DFT results

amorphous As27Si10Ge9Se54 by r2SCAN with HSE06's shift (remark: a learned potential made the glass) => refractive index at 1550 nm 2.611
amorphous Se₇₅Sb₁₆Sn₉ by r²SCAN (remark: a learned potential made the glass) => static dielectric constant 16.3